DFT results

Formula & Symmetry & Method & Remark & Formation enthalpy [eV atom⁻¹] \\
\hline
CuNb & P4/mmm & mBEEF & - & 0.06 \\
MoTi$_2$CN$_2$ & I4/mmm & PET-OMAD-S (machine-learned potential) & - & -1.23 \\
Cd$_3$SeTe$_2$ & P6$_3$mc & WC & - & -0.43 \\
Pb$_2$ZnMgBr$_8$ & C2/m & HSE06+D3(BJ) & - & -1.29 \\
Ca$_6$La$_3$SrBaK & I4mm & r²SCAN+rVV10+SOC & - & 0.13 \\
AlInO$_2$ & P6$_3$/mmc & vdW-DF2 & - & -2.35 \\
Na3Ir3Se5S & Cm & DFT-PBEsol & - & -0.60 \\
AlGa$_5$N$_6$ & P3m1 & RPA@r²SCAN & - & -0.79 \\
Cd2MnS3 & P63mc & DFT (LDA) & not the ground state; doubtful: it includes the strain energy of another functional's geometry & -0.48 \\
Zn$_4$Co$_3$Rh & P4/mmm & PET-OMat-S (machine-learned potential) & - & -0.06 \\
Ti3NbZn2 & P4/mmm & DFT-PBEsol & - & -0.13 \\
InTa$_4$C$_2$P & P-6m2 & MS-B86bl & - & -0.57 \\
NiPtCo$_2$Fe$_2$ & P4/mmm & r²SCAN+rVV10 & doubtful: it includes the strain energy of another functional's geometry & -0.12 \\
MgCaS$_2$O$_8$ & R-3 & DFT (LDA) & doubtful: it includes the strain energy of another functional's geometry & -2.43 \\
Ga$_2$AuPt$_3$Mg$_4$ & C2 & PET-OMat-S (machine-learned potential) & - & -0.69 \\
Ti$_4$C$_2$SbAs & P-6m2 & PET-OMat-S (machine-learned potential) & - & -0.82 \\
GaNbO4 & P2/c & optB88-vdW & doubtful: it includes the strain energy of another functional's geometry & -2.62 \\
Li2InGaO4 & I-4 & RPA@r²SCAN & - & -2.07 \\
Cu$_2$SrSiSe$_2$Te$_2$ & C2 & PET-MAD-S 1.6 (machine-learned potential) & - & -0.68 \\
InSc$_3$O & Pm-3m & DFT (LDA) & - & -1.76 \\
Pd$_5$Mn & P-62m & SevenNet-0 (machine-learned potential) & not the ground state & -0.14 \\
Li5H4F & R-3m & AM05 & - & -0.88 \\
Ag$_2$AcBS$_4$ & I222 & vdW-DF2 & - & -1.00 \\
Li$_2$GeO$_3$ & Cc & MACE-MPA-0+D3(BJ) (machine-learned potential) & - & -2.16 \\
BaAu & R-3m & BEEF-vdW & - & -0.65 \\
Ga$_6$ZrMg & P4/mmm & DFT-PBEsol & - & -0.29 \\
Au$_3$Sc$_2$Ca & P4/mmm & DFT-HSE06 & - & -0.81 \\
Rh$_2$LaAsP & I4mm & DFT-PBEsol & - & -1.04 \\
NbAgRb$_2$O$_4$ & I-42m & SevenNet-l3i5+D3(BJ) (machine-learned potential) & - & -1.73 \\
Nb$_5$Ta$_4$ & P-3m1 & TM & doubtful: it includes the strain energy of another functional's geometry & 0.00 \\
Pb3Hg5S6Se2 & P3m1 & PET-OMat-S (machine-learned potential) & - & -0.22 \\
Zn$_4$NiCa & P-6m2 & r²SCAN+rVV10 & - & -0.26 \\